DFT results

1. α-cristobalite SiO2(101) surface with 4.9 single silanols/nm², etch step (*O)3SiCl + HF(g) + H2O(g) → (*O)3SiF + HCl(g) + H2O(g) (HF replacing Cl, with H2O as the proton's relay), A_cell = 1.63 nm²: transition-state theory on RPBE//r2SCAN+rVV10 (remark: r2SCAN+rVV10 missed its lab check on barriers) log10 of the rate constant of crossing the barrier in s⁻¹ (from the adsorbed state, 250 °C) -2.4, log10 of the rate constant of crossing the barrier in s⁻¹ (from the adsorbed state, 600 °C) 3.4